First-principles data

Task: estimate the r2SCAN meta-GGA result for ScLuSr$_3$O$_6$ (C2, #5).
Answer: volume 15.6 Å³/atom

Q: What does r2SCAN meta-GGA give for SnIrRu$_2$Co$_2$Sc$_{12}$ (Immm, #71)?
A: The density is 5.38 g/cm³, the energy above competing phases is 24 meV/atom, the cohesive energy is 4.97 eV/atom and the states at Fermi level is 0.68 per eV per atom.

Task: estimate the r2SCAN meta-GGA result for AuPdLi$_2$ (Fm$\bar{3}$m, #225).
Answer: volume 13.6 Å³/atom

Q: What does DFT-LDA give for ZnRu$_3$ (Pmma, #51)?
A: The bulk modulus is 285 GPa.

Q: What does r2SCAN meta-GGA give for NiCo$_3$Mn$_2$ (Cmmm, #65)?
A: The volume is 11.6 Å³/atom.

Task: estimate the a learned potential, on a structure that the potential relaxed and DFT didn't result for Bi$_2$GaTa$_4$ (I4/mmm, #139).
Answer: volume by a learned potential, on a structure that it relaxed and DFT didn't 20.90 Å³ per atom, formation energy by a learned potential, on a structure that it relaxed and DFT didn't -0.024 eV per atom and energy above rivals by a learned potential, on a structure that it relaxed and DFT didn't 105 meV per atom

Q: What does r2SCAN+rVV10 give for SrSb$_3$S$_3$Br$_5$ (P1, #1)?
A: The volume is 28.3 Å³/atom.

Task: estimate the HSEsol result for Sn$_2$Tl$_2$O$_7$ (Fd$\bar{3}$m, #227).
Answer: energy of formation -1.22 eV/atom

Q: What does r2SCAN meta-GGA give for LiY6Mg22 (Fm-3m)?
A: The net moment is 0.00 μB/atom.

Task: estimate the HSE06 hybrid DFT result for CsScF4 (P-62m).
Answer: computed band gap 8.95 eV

Q: What does r2SCAN meta-GGA give for MgMoB4 (Immm, orthorhombic)?
A: The density is 5.13 g/cm³, the energy above competing phases is -3 meV/atom, the cohesive energy is 5.70 eV/atom and the states at Fermi level is 0.22 per eV per atom.

Q: What does r2SCAN+rVV10 give for Sn$_2$IrNi (Pnnm, #58)?
A: The volume is 18.2 Å³/atom.